First-principles data

hafnon (hafnium orthosilicate), B substituting for Si next to an O vacancy defect, lowest-energy configuration for each charge state; HSE06 (remark: the supercell may bias an open shell's anisotropy; not checked against measurements); dE_f/dε_∥ ((001) biaxial strain, tension positive, charge state +2, EF = E_VBM) 3 meV/%; strain derivative of the defect formation energy for uniaxial stress along [100] (tensile strain positive), charge state +2, EF at the VBM, minimum over defect orientations -71 meV/%; strain coefficient of the formation energy (tension positive) for uniaxial loading along [100] with free lateral relaxation, most positive over orientations, charge +2, Fermi level at EV 73 meV/%
monoclinic ZrO2 in P21/c, Pt on Zr's site, in its lowest form at each charge; DD-r²SCAN (remark: the supercell may bias an open shell's anisotropy; not checked against measurements); dE_f/dε_∥ ((001) biaxial strain, tension positive, charge state +1, EF = E_VBM) 143 meV/%; strain coefficient of the formation energy for uniaxial stress along [100], tension positive, charge state q = +1, EF = VBM 11 meV/%